DFT results

| Crystal | Space group | Theory | Result |
|---|---|---|---|
| Ba7Al(BO3)6 | R-3 | DFT-r2SCAN | elastic stiffness constant C15 -0.5 GPa |
| CaTi4(AsO4)6 | R-3 | DFT-r2SCAN | formation energy -2.15 eV/atom |
| intermetallic Ni2RhPt | P4/mmm | DFT-r2SCAN | spectral width of the indefinite-permittivity range 0.00 eV; average interband ε₂ between 800 and 2500 nm 52 |
| Rh2NiAl | P4/mmm | DFT-r2SCAN | absorptive part of the interband relative permittivity at 0.5 eV 66; absorptive part of the interband relative permittivity at 0.75 eV 73; absorptive part of the interband relative permittivity at 1 eV 57; absorptive part of the interband relative permittivity at 1.25 eV 39; absorptive part of the interband relative permittivity at 1.5 eV 33; absorptive part of the interband relative permittivity at 2 eV 26 |
| Rb2Ce2VSe6 (rubidium cerium vanadium selenide) | C2/m | r2SCAN+rVV10 | NN V–Se separation 2.68 Å; NN Ce–Se separation 2.86 Å; NN Rb–Se separation 3.40 Å |
| Rb3TaPo2S2 | Fmm2 | r2SCAN+rVV10 | V_zz(Ta) -12.0 ×10²¹ V/m²; (V_xx − V_yy)/V_zz at the Ta site 0.61; Ta NQCC (absolute value) 918 MHz; highest NQR transition frequency for Ta 189 MHz; V_zz(Po) -20.2 ×10²¹ V/m²; (V_xx − V_yy)/V_zz at the Po site 0.96 |
| Rb2Tl2SnBr6 | C2/m | r2SCAN+rVV10 | energy above the ground-state hull 59 meV atom⁻¹; cohesive energy 2.96 eV/atom; volumetric mass density 4.64 g/cm³; heat of formation with spin-orbit effects included -1.226 eV/atom |
| Ba4Mn3PuO12 | C2/m | DFT-HSE06 | calculated energy gap 2.77 eV |
| Sr3BiAlO6 (strontium bismuth aluminum oxide) | P21/c | DFT-r2SCAN | calculated energy gap 2.18 eV |
| MnSbSe2Br | Pnma | r2SCAN+rVV10 | CBM effective mass 0.40 mₑ |
| CaZn3(CO3)4 | R32 | DFT-r2SCAN | ab-plane effective electron mass 0.85 mₑ; conduction-band effective mass along c 1.8 mₑ |
| Hg2GaCl (mercury gallium chloride) | P21/m | r2SCAN+rVV10 | ρλ along the worst axis 483 ×10⁻¹⁶ Ω m² |
| GdInTeSe | R3m | r2SCAN+rVV10 | m_e* (DOS) 2.8 mₑ; CB effective density of states at room temperature 1.2e+20 per cm³; energy distance to the next-lowest conduction band with the same spin orientation 0.07 eV; m_h 0.26 mₑ; hole density-of-states effective mass 0.27 mₑ; effective density of states in the valence band at room temperature 3.6e+18 per cm³ |
| ZrMn2Si2 | I4/mmm | DFT-r2SCAN | mean net atomic charge of Zr from Bader analysis 1.61 e; mean net atomic charge of Mn from Bader analysis 0.14 e; mean net atomic charge of Si from Bader analysis -0.94 e |
| Ba6In2P (barium indium phosphide) | P21/c | DFT-r2SCAN | V/N 47.2 Å^3/atom |
| intermetallic Ba6Ag2Ga | Fmmm | r2SCAN+rVV10 | slope of ln(magnetic moment) vs. ln(volume) 1.19; bulk modulus (K) 16.6 GPa |
| ZrNi4Cd | F-43m | DFT-r2SCAN | bare plasma frequency ω_pl 2.82 eV; v_F,rms 2.65 ×10⁵ m/s; product of electrical resistivity ρ and carrier mean free path λ 17.7 ×10⁻¹⁶ Ω m² |
| Fe(SeO4)Cl | P4/nmm | DFT-HSE06 | calculated minimum direct band gap 3.43 eV |
| YbMnSi | Pnma | DFT-r2SCAN | bare plasma frequency ω_pl 1.17 eV; v_F,rms 1.27 ×10⁵ m/s; product of electrical resistivity ρ and carrier mean free path λ 50.7 ×10⁻¹⁶ Ω m²; plasma frequency along the direction where it is lowest 1.07 eV; Drude plasma energy (maximum over directions) 1.26 eV; figure of merit ρλ along the optimal transport axis 39.2 ×10⁻¹⁶ Ω m² |
| Ba2Ag5CmS6 | C2/m | DFT-r2SCAN | n(Ag 4d) per atom summed over filled states 9.8; centroid of the occupied Ag 4d PDOS (E_VBM = 0) -3.59 eV; n(Ba 5p) per atom summed over filled states 6.0; centroid of the occupied Ba 5p PDOS (E_VBM = 0) -12.71 eV; Cm 6d PDOS per atom integrated over occupied states 1.9; Cm 5f PDOS per atom integrated over occupied states 7.2 |
| ordered In0.25Ga0.5Al0.25 | Pmmm | DFT-r2SCAN | n(Ga 4p) per atom summed over filled states 1.9; occupied Ga 4p band center relative to the Fermi level -3.89 eV; n(Al 3p) per atom summed over filled states 1.9; occupied Al 3p band center relative to the Fermi level -4.96 eV |
| TlSnCl3 (thallium tin chloride) | Cmcm | r2SCAN+rVV10 | energy above the ground-state hull 33 meV atom⁻¹; cohesive energy 3.15 eV/atom; volumetric mass density 4.92 g/cm³; heat of formation with spin-orbit effects included -1.159 eV/atom |
| La3MnFe8 | R3m | DFT-r2SCAN | V/N 16.7 Å^3/atom |
| Y2RhIr3Si4 (yttrium rhodium iridium silicide) | P-4m2 | DFT-r2SCAN | NN Ir–Si separation 2.36 Å; NN Rh–Si separation 2.41 Å; NN Y–Ir separation 3.12 Å |
| C24H30Fe4O14 | P-1 | r2SCAN+rVV10 shifted to the HSE06 gap | refractive index in the long-wavelength limit 1.84; clamped-ion dielectric permittivity ε(∞) 3.38; index of refraction at 589 nm 1.55; zero-frequency electronic birefringence Δn(0) 0.359; optical anisotropy Δn (589 nm) 0.596; direct absorption edge (α = 1 μm⁻¹) 1.62 eV |
| CoFeF6 (cobalt iron fluoride) | P-1 | r2SCAN+U | μ_Co -3.14 Bohr magnetons; μ_Fe 4.06 Bohr magnetons |
| Rb3InNp3S8 (rubidium indium neptunium sulfide) | R-3m | r2SCAN+rVV10 | magnetic moment per atom 0.73 μB/atom |
| UCuAsN | P4/nmm | DFT-r2SCAN | magnetic moment per atom 0.27 μB/atom |
| BeSnN2 | I-42d | DFT-r2SCAN | band-gap shift per unit pressure 17.5 meV/GPa; calculated volume deformation potential of the band gap a_V -2.97 eV; calculated direct-gap volume deformation potential a_V -2.97 eV; bulk modulus (K) 169 GPa |
| intermetallic NpMn2 | Fd-3m | DFT-r2SCAN | N_6d(E_F) of Np in states/(eV·Np atom) 0.33; N_5f(E_F) of Np in states/(eV·Np atom) 1.40; N_3d(E_F) of Mn in states/(eV·Mn atom) 0.46 |
| Sr3Ga3Ge2TaO14 | P321 | DFT-r2SCAN | elastic stiffness constant C11 150 GPa; elastic stiffness constant C12 68.2 GPa; elastic stiffness constant C13 73.6 GPa; elastic stiffness constant C33 198 GPa; elastic stiffness constant C44 52.4 GPa; elastic stiffness constant C14 -5.6 GPa |
| Ag2Cr2VS6 | C2/m | DFT-r2SCAN | energy above the ground-state hull 46 meV atom⁻¹; cohesive energy 3.97 eV/atom; volumetric mass density 4.24 g/cm³ |